DFT (PBE) predicts that monoclinic MoS<sub>5</sub>Zr (space group Pm) (pressurized to 6 GPa) has a D<sub>calc</sub> of 3.941 g/cm^3, a nearest-neighbor distance averaged over all atoms of 2.327 Å, a minimum first-shell coordination distance d<sub>min</sub> of Mo of 2.179 Å, a distance from molybdenum to the furthest atom in its first coordination sphere of 2.636 Å and a relative volume change of -14.16 %.
In experiments on NiSe (P63/mmc), the density is 7.2 g/cm³ (hexagonal, 298 K) and a = 3.67, c = 5.34 Å (NiAs type (β), X-ray powder diffraction). DFT (PBEsol) predicts that hexagonal NiSe has a D<sub>calc</sub> of 7.759 g/cm^3, a nearest-neighbor distance averaged over all atoms of 2.464 Å, a lattice parameter a of 3.652 Å, a unit-cell edge length c of 5.101 Å and a mean bond length between the Se site and its 6 nearest neighbours of 2.464 Å.